We ran r²SCAN on LaAuSn2 (P21/m) and found that its absorption cross section per unit volume of a small sphere in water from 400 to 700 nm is 12 μm²/μm³ and its absorption cross section per unit volume of a small sphere in water from 700 to 1350 nm is 4.1 μm²/μm³.
We ran r²SCAN on Ca8PdIn2 (C2/m) and found that its absorption cross section per unit volume of a small sphere in water from 400 to 700 nm is 34 μm²/μm³ and its absorption cross section per unit volume of a small sphere in water from 700 to 1350 nm is 6.4 μm²/μm³.
We ran r²SCAN on Y2MgPd3Al4 (P-4m2) and found that its absorption cross section per unit volume of a small sphere in water from 400 to 700 nm is 30 μm²/μm³ and its absorption cross section per unit volume of a small sphere in water from 700 to 1350 nm is 4.1 μm²/μm³.
When ScRuB4 (Cmmm) is calculated with r²SCAN, the absorption cross section per unit volume of a small sphere in water from 400 to 700 nm is 12 μm²/μm³ and the absorption cross section per unit volume of a small sphere in water from 700 to 1350 nm is 5.6 μm²/μm³.
When Rh5Zn2InB2 (P4/mbm) is calculated with r²SCAN, the absorption cross section per unit volume of a small sphere in water from 400 to 700 nm is 17 μm²/μm³ and the absorption cross section per unit volume of a small sphere in water from 700 to 1350 nm is 6.6 μm²/μm³.
We ran r²SCAN on Cu9Ag (Cmmm) and found that its absorption cross section per unit volume of a small sphere in water from 400 to 700 nm is 29 μm²/μm³ and its absorption cross section per unit volume of a small sphere in water from 700 to 1350 nm is 1.1 μm²/μm³.
When LaNi4P2 (P42/mnm) is calculated with r²SCAN, the absorption cross section per unit volume of a small sphere in water from 400 to 700 nm is 18 μm²/μm³ and the absorption cross section per unit volume of a small sphere in water from 700 to 1350 nm is 6.3 μm²/μm³.
When CaTi2Rh3 (P4/mmm) is calculated with r²SCAN, the absorption cross section per unit volume of a small sphere in water from 400 to 700 nm is 11 μm²/μm³ and the absorption cross section per unit volume of a small sphere in water from 700 to 1350 nm is 5.9 μm²/μm³.
We ran r²SCAN on Ba2BiO4 (I4/mmm) and found that its absorption cross section per unit volume of a small sphere in water from 400 to 700 nm is 3.5 μm²/μm³ and its absorption cross section per unit volume of a small sphere in water from 700 to 1350 nm is 22 μm²/μm³.
We ran r²SCAN on Ti2MnFe (P4/mmm) and found that its absorption cross section per unit volume of a small sphere in water from 400 to 700 nm is 8.9 μm²/μm³ and its absorption cross section per unit volume of a small sphere in water from 700 to 1350 nm is 5.2 μm²/μm³.
We ran r²SCAN on Y2TiPt3Ga4 (P-4m2) and found that its absorption cross section per unit volume of a small sphere in water from 400 to 700 nm is 22 μm²/μm³ and its absorption cross section per unit volume of a small sphere in water from 700 to 1350 nm is 5.3 μm²/μm³.
We ran r²SCAN on Sc2NiAu (P4/mmm) and found that its absorption cross section per unit volume of a small sphere in water from 400 to 700 nm is 22 μm²/μm³ and its absorption cross section per unit volume of a small sphere in water from 700 to 1350 nm is 11 μm²/μm³.
We ran r²SCAN on MgPd3Pt2 (P21/m) and found that its absorption cross section per unit volume of a small sphere in water from 400 to 700 nm is 17 μm²/μm³ and its absorption cross section per unit volume of a small sphere in water from 700 to 1350 nm is 3.2 μm²/μm³.
We ran r²SCAN on La2AgGa3 (P3m1) and found that its absorption cross section per unit volume of a small sphere in water from 400 to 700 nm is 16 μm²/μm³ and its absorption cross section per unit volume of a small sphere in water from 700 to 1350 nm is 3.8 μm²/μm³.
When Ag2GaSn (P4/mmm) is calculated with r²SCAN, the absorption cross section per unit volume of a small sphere in water from 400 to 700 nm is 12 μm²/μm³ and the absorption cross section per unit volume of a small sphere in water from 700 to 1350 nm is 2.2 μm²/μm³.
When Ca3Ag9In2 (Immm) is calculated with r²SCAN, the absorption cross section per unit volume of a small sphere in water from 400 to 700 nm is 28 μm²/μm³ and the absorption cross section per unit volume of a small sphere in water from 700 to 1350 nm is 2.8 μm²/μm³.
When CaScPd (P4/nmm) is calculated with r²SCAN, the absorption cross section per unit volume of a small sphere in water from 400 to 700 nm is 30 μm²/μm³ and the absorption cross section per unit volume of a small sphere in water from 700 to 1350 nm is 6.1 μm²/μm³.
When Ca3Rh2Au (P4/mmm) is calculated with r²SCAN, the absorption cross section per unit volume of a small sphere in water from 400 to 700 nm is 31 μm²/μm³ and the absorption cross section per unit volume of a small sphere in water from 700 to 1350 nm is 5.4 μm²/μm³.
We ran r²SCAN on Ta3Nb4 (I4/mmm) and found that its absorption cross section per unit volume of a small sphere in water from 400 to 700 nm is 15 μm²/μm³ and its absorption cross section per unit volume of a small sphere in water from 700 to 1350 nm is 4.3 μm²/μm³.
We ran r²SCAN on Pd7InSi2 (I4/mmm) and found that its absorption cross section per unit volume of a small sphere in water from 400 to 700 nm is 19 μm²/μm³ and its absorption cross section per unit volume of a small sphere in water from 700 to 1350 nm is 5.2 μm²/μm³.
We ran r²SCAN on TaPd6Cu (P4/mmm) and found that its absorption cross section per unit volume of a small sphere in water from 400 to 700 nm is 9.9 μm²/μm³ and its absorption cross section per unit volume of a small sphere in water from 700 to 1350 nm is 3.3 μm²/μm³.
When CaFeCuC (P4/nmm) is calculated with r²SCAN, the absorption cross section per unit volume of a small sphere in water from 400 to 700 nm is 21 μm²/μm³ and the absorption cross section per unit volume of a small sphere in water from 700 to 1350 nm is 6.9 μm²/μm³.
When Mg2Pd3Al2 (R-3m) is calculated with r²SCAN, the absorption cross section per unit volume of a small sphere in water from 400 to 700 nm is 30 μm²/μm³ and the absorption cross section per unit volume of a small sphere in water from 700 to 1350 nm is 4.0 μm²/μm³.
When HfMnAl2 (P4/mmm) is calculated with r²SCAN, the absorption cross section per unit volume of a small sphere in water from 400 to 700 nm is 16 μm²/μm³ and the absorption cross section per unit volume of a small sphere in water from 700 to 1350 nm is 5.2 μm²/μm³.